{"formula": "clean m-ZrO2(-111)", "case": "surface O atom (bonded to 2 Zr, and to Si of the adsorbate; level with the adsorbate-free surface's top heavy atom) beside intact adsorbed Si2H6, surface coverage 0.75 nm⁻²", "xc": "r2SCAN on r2SCAN+rVV10 geometries", "remark": "at best metastable, as a reacted form is lower", "Q_Bader of O (ground state) [e]": -1.46, "O Bader charge (core-hole state, incl. hole charge) [e]": -0.89}
{"formula": "β-Ga2O3", "case": "nearest-neighbor S_{O}–C_{O} pair, net charge 0, at the O lattice position having 3 Ga atoms 1.84 to 1.94 Å away", "xc": "r2SCAN", "average net Bader charge of 2 oxygen atoms at a distance of 3.7 Å from the defect centre [e]": -1.30}
{"formula": "clean m-HfO2(001)", "case": "surface O atom (bonded to 2 Hf; level with the adsorbate-free surface's top heavy atom) beside intact adsorbed iPrOH, surface coverage 0.95 nm⁻²", "xc": "r2SCAN on r2SCAN+rVV10 geometries", "remark": "the surface is metastable, as it has a lower form; at best metastable, as a reacted form is lower; a bond of the surface opens", "Q_Bader of O (ground state) [e]": -1.24, "O Bader charge (core-hole state, incl. hole charge) [e]": -0.74}
{"formula": "hydroxyl-covered hexagonal La2O3(0001) bearing 10.0 OH groups per square nanometer", "case": "O atom (in C7H12HfNO; bonded to H and Hf, and to La of the surface; accepting an H bond from O) of the adsorbed product of the step O-Hf(C5H5)(NMe2)2* + H2O → O-Hf(C5H5)(NMe2)(OH)* + HNMe2 (earlier: HfCp(NMe2)3 binds at O-H and loses NMe2 as HNMe2), surface coverage 0.83 nm⁻²", "xc": "r2SCAN on r2SCAN+rVV10 geometries", "remark": "one of several forms of this termination; the surface is metastable, as it has a lower form; the product may have lower forms", "Q_Bader of O (ground state) [e]": -1.31}
{"formula": "corundum (Al2O3)", "case": "nearest-neighbor Zr_{Al}–Ge_{Al} pair, defect charge of -2", "xc": "r2SCAN", "average net Bader charge of 3 oxygen atoms at a distance of 6.1 Å from the defect centre [e]": -1.67}